Calculated properties

We ran r²SCAN on CsNbTe2 (space group P63/mmc) and found that its bulk modulus is 44 GPa. When CaF6Sr2 (space group I4/mmm) is calculated with r²SCAN, the shear modulus is 37 GPa and the Young's modulus is 95 GPa. When Cs2Ge15Ni33 (space group P-3m1) is calculated with r2SCAN+rVV10, the exfoliation energy is 9.9 meV/Å². When Ga2In4O9 (space group Cmcm) is calculated with the study of doping limits (r2SCAN, against HSE06's band edges), the p-type doping limit above the valence-band top is 1.53 eV and the n-type doping limit below the conduction-band bottom is -1.85 eV. When the (110) surface of Cu16O7N (space group I-43m) (slab: large) is calculated with r²SCAN, the adsorption energy of H2O by r2SCAN is -0.71 eV, the adsorption energy of NH3 by r2SCAN is -1.10 eV and the adsorption energy of H2O less that of NH3 by r2SCAN is 0.39 eV. When Er3Ge2Rh2Si (space group Cmcm) is calculated with r²SCAN, the energy of formation is -1.04 eV per atom. When CaGd2S6Th (space group Pmn21) is calculated with r²SCAN, the volume is 22.7 Å³ per atom. We ran r²SCAN on Y2Cu5Be2Al3 (space group Pmmn) and found that its mean energy of a set of vacancies is 1.74 eV. We ran TASK on CaTa2O6 (space group Pmc21) and found that its calculated excess of the least direct gap over the band gap in TASK is 0.01 eV. We ran HSE06 on AlPS4 (space group P-42c) and found that its calculated least direct gap is 4.21 eV, its density is 1.78 g/cm³ and its energy above competing phases is -36 meV/atom. When the point defect V_N⁰ in N5ScTi4 (space group Immm) is calculated with r²SCAN, the change of the net moment by a vacancy is 0.00 μB. We ran r²SCAN on the AlIn3O6(21-34) surface (space group R-3) and found that its surface energy is 1.37 J/m². We ran HSE06 on HfInO56Sc15Si15 (space group C2) and found that its calculated band gap is 5.32 eV. When Zr3Ni (space group Cmcm) is calculated with r²SCAN, the density is 6.93 g/cm³, the energy above competing phases is 5 meV/atom, the cohesive energy is 5.65 eV/atom and the states at Fermi level is 1.11 per eV per atom. When Bi2Pd15Y3 (space group P63/mmc) (ISPIN = 1) is calculated with r²SCAN, the energy of formation is -0.62 eV per atom. When N3TaTh (space group Pnma) is calculated with PBEsol, the shear modulus is 72 GPa and the Young's modulus is 189 GPa.